Calculated properties

1. silver lead bromide (Ag2PbBr4) [C2/m, #12], +1.5% (010) biaxial strain, out-of-plane dimension fixed: r2SCAN (remark: doubtful: it relaxed to a cell whose proportions differ from the given one's by over 8%) wavenumber of the lowest-lying optical phonon at the Brillouin zone centre (negative if imaginary) 15.67 1/cm
2. HfSeH2 [R3m, #160]: LDA wavenumber of the lowest-lying optical phonon at the Brillouin zone centre (negative if imaginary) 173.5 1/cm